| formula | space group | system | theory | remark | result |
|---|---|---|---|---|---|
| MgZnO₂ | C222 | - | r2SCAN meta-GGA | - | cell parameter a 4.527 angstrom; b 13.74 angstrom; lattice constant c 4.554 angstrom |
| Ta₂BP | P6₃/mmc | - | r2SCAN meta-GGA | - | cell parameter a 3.336 angstrom; lattice constant c 11.59 angstrom; D_calc 12.00 g/cm³; nearest-neighbor distance averaged over all atoms 2.347 angstrom; closest atom–atom distance 2.276 angstrom |
| La2FeZnC | P4/mmm | Cd substituting for Zn, 1 in 6 | r2SCAN meta-GGA | doubtful: the cells may be in different spin or electronic states, so their differences needn't come from the stated change | cell parameter a 5.396 angstrom; lattice constant c 3.702 angstrom; average of the 8 shortest interatomic distances from the doping site 3.327 angstrom; volume change per atom 3.138 % |
| Fe₃Al | Fm-3m | Ag_Al, 1 in 8 | DFT (PBEsol) | - | cell parameter a 5.688 angstrom; average of the 8 shortest interatomic distances from the doping site 2.520 angstrom; volume change per atom 1.583 % |
| L12 VCo₃ | - | Zn_V, 1 in 8 | r2SCAN meta-GGA | - | cell parameter a 3.479 angstrom; average of the 12 shortest interatomic distances from the doping site 2.483 angstrom; volume change per atom 0.229 % |
| Cd₃ZnS₄ | Cm | - | DFT (PBEsol) | - | cell parameter a 6.979 angstrom; b 4.032 angstrom; lattice constant c 13.49 angstrom; D_calc 4.716 g/cm³; nearest-neighbor distance averaged over all atoms 2.446 angstrom; average distance from Zn to its 4 nearest neighbors 2.391 angstrom |
| Sr₂NiCuP₂ | P-6m2 | - | r2SCAN meta-GGA | - | cell parameter a 3.990 angstrom; lattice constant c 8.813 angstrom |
| Mn₂AsSb | P-6m2 | - | DFT (PBEsol) | - | cell parameter a 3.732 angstrom; lattice constant c 5.577 angstrom |